strontium nitride fluoride (space group Fd-3m) by r²SCAN -> highest lattice vibrational frequency 480 1/cm, highest longitudinal-optic mode frequency at the Brillouin zone centre 479 1/cm, average phonon frequency ⟨ω⟩ 195 1/cm, TD derived from the average phonon frequency 375 K, maximum phonon gap 45 1/cm, zero-point energy correction 36.3 meV/atom
Cu2BeSiTe4 (space group I-42m) by r2SCAN+rVV10 and r2SCAN -> position of the strongest infrared absorption band 319 1/cm, band strength A of the most intense IR absorption 795 km/mol, IR intensity summed over all modes 1670 km/mol, highest polar longitudinal optical phonon frequency 475 1/cm
Cr2O8Sr3Y (space group P1) by r2SCAN+U -> specific heat at constant volume at 298 K 0.482 kJ/(kg K)
In4As3P (space group P-43m) by r2SCAN+rVV10 and r2SCAN -> conduction-band Fröhlich electron–phonon coupling constant 0.053, polaronic binding energy of a conduction electron 1.7 meV, conduction-band polaron mass 0.026 m₀, hole–LO-phonon Fröhlich coupling αh 0.203, binding energy E_pol of a hole polaron 6.6 meV, polaronic hole mass 0.48 m₀
CrS3V (space group P2_1/m) by r²SCAN -> one-dimensional rms displacement of Cr atoms at 298 K 0.072 Å, one-dimensional rms displacement of V atoms at 298 K 0.080 Å, one-dimensional rms displacement of S atoms at 298 K 0.078 Å
Bi2Pd4Sb2Zr3 (space group I-42m), for T = 300 K by r²SCAN -> median phonon MFP for thermal transport 110 nm, median phonon group velocity (heat-carrying modes) 2.0 km/s, median phonon lifetime (heat-carrying modes) 42 ps
double perovskite HoNbO6Sr2 by r²SCAN -> position of the strongest Raman peak 788 1/cm, Raman peak area percent (strongest line) 34, scattering efficiency of the strongest Raman line 110 ×10⁻⁹ per cm per sr, total Raman scattering efficiency 340 ×10⁻⁹ per cm per sr, isotropic average of the electronic dielectric tensor 4.25
Co3CuO16P4 (space group Pm), for T = 600 K by r2SCAN+U -> κL along a in a single 100 nm grain 1.2 W/m·K, intragranular κ_lat along the b axis (grain size 100 nm) 2.4 W/m·K, κL along c in a single 100 nm grain 1.6 W/m·K